Cu3GeO4 in Pmn21, (110) surface by DFT-r2SCAN => energy of adsorption of H2O (r²SCAN meta-GGA) -0.80 eV, energy of adsorption of NH3 (r²SCAN meta-GGA) -1.02 eV, adsorption energy of H2O relative to that of NH3 at the r²SCAN level 0.219 eV
CaLaCu4 (011) in Imm2, slab: large by DFT-r2SCAN => energy of adsorption of H2O (r²SCAN meta-GGA) -0.80 eV, energy of adsorption of NH3 (r²SCAN meta-GGA) -0.78 eV, adsorption energy of H2O relative to that of NH3 at the r²SCAN level -0.018 eV
ErRhGa (210) in Pnma by DFT-r2SCAN => energy of adsorption of H2O (r²SCAN meta-GGA) -0.96 eV, energy of adsorption of NH3 (r²SCAN meta-GGA) -1.10 eV, adsorption energy of H2O relative to that of NH3 at the r²SCAN level 0.142 eV
CuNi2O4 (111) in Fd-3m, slab: large by DFT-r2SCAN => energy of adsorption of H2O (r²SCAN meta-GGA) -1.27 eV, energy of adsorption of NH3 (r²SCAN meta-GGA) -1.80 eV, adsorption energy of H2O relative to that of NH3 at the r²SCAN level 0.53 eV
ScMo2Al4 (110) in I4/mmm by DFT-r2SCAN => energy of adsorption of H2O (r²SCAN meta-GGA) -0.90 eV, energy of adsorption of NH3 (r²SCAN meta-GGA) -1.14 eV, adsorption energy of H2O relative to that of NH3 at the r²SCAN level 0.241 eV
KRuP (001) in P4/nmm by DFT-r2SCAN => energy of adsorption of H2O (r²SCAN meta-GGA) -0.62 eV, energy of adsorption of NH3 (r²SCAN meta-GGA) -0.34 eV, adsorption energy of H2O relative to that of NH3 at the r²SCAN level -0.288 eV
Hf3Ru4In (110) in Im-3m, slab: large by DFT-r2SCAN => energy of adsorption of H2O (r²SCAN meta-GGA) -0.88 eV, energy of adsorption of NH3 (r²SCAN meta-GGA) -1.12 eV, adsorption energy of H2O relative to that of NH3 at the r²SCAN level 0.239 eV
alpha-tungsten monoboride (112) by DFT-r2SCAN => energy of adsorption of H2O (r²SCAN meta-GGA) -0.80 eV, energy of adsorption of NH3 (r²SCAN meta-GGA) -1.32 eV, adsorption energy of H2O relative to that of NH3 at the r²SCAN level 0.512 eV
TaCoNi2 (100) in Amm2 by DFT-r2SCAN => energy of adsorption of H2O (r²SCAN meta-GGA) -0.97 eV, energy of adsorption of NH3 (r²SCAN meta-GGA) -1.38 eV, adsorption energy of H2O relative to that of NH3 at the r²SCAN level 0.414 eV
FeCo4Ni4 in I4/mmm, (301) surface by DFT-r2SCAN => energy of adsorption of H2O (r²SCAN meta-GGA) -0.54 eV, energy of adsorption of NH3 (r²SCAN meta-GGA) -0.89 eV, adsorption energy of H2O relative to that of NH3 at the r²SCAN level 0.35 eV